HSE gives Tl substituting for Ga (5-fold site) in SrIn4Ga3 (P4/mmm) (1 in 12) a density of states within about 0.4 eV of the Fermi level of 0.302 states/eV per atom.
r²SCAN gives LaIr₂Al₃ (Cmcm, #63) a lattice constant a of 10.01 Å, a lattice constant b of 7.903 Å and a lattice constant c of 5.603 Å.
HSE predicts that the neutral point defect Hᵢ in Y₅SbBi₄ (Immm, #71) (30-atom supercell) has a density of states within about 0.4 eV of the Fermi level of 0.153 states/eV per atom.
r2SCAN+D3(BJ) predicts that S substituting for N (site 4 of 7) in Sc4Al3N7 (Cm) (1 in 21) has a calculated widest gap near the Fermi level of 0.957 eV and a calculated gap between filled and empty levels of 0.000 eV.
PBEsol+D3 predicts that Ga₅Al₂P₄As₃ (R3m, #160) has a calculated widest gap near the Fermi level of 1.240 eV and a calculated gap between filled and empty levels of 1.240 eV.
HSE predicts that a slab model of the (110) surface of Fe₄Ir (≈9-Å-thick layer, film plane {310} in the underlying cubic frame) has a work function of 3.61 eV.
vdW-DF2 predicts that the (0 0 1) surface plane of Sc₅Bi₄Se (I4/mmm, #139) (film thickness 14.6 Å) has a work function of 3.86 eV.
r²SCAN predicts that the (001) surface of CoNi2Sn4 (C2/m) (5.0 Å film) has a surface energy of 0.90 J/m2.